Calculations on WTa2Pt in P4/mmm (in the unit cell of WMo2Pt) with LDA yield a density of states within about 0.2 eV of the Fermi level of 1.039 states/eV per atom, an elastic constant C12 of 384.9 GPa, an elastic constant C13 of 358.2 GPa, an elastic constant C33 of 384.9 GPa and an elastic constant C44 of 122.3 GPa.